Task: estimate the TM result for NbTa₃Te₄Ti₄ (#107) (remark: doubtful: it includes the strain energy of another functional's geometry).
Answer: TiNbTe–TiTaTe mixing energy (P4/nmm endmembers as reference) -0.368 meV atom⁻¹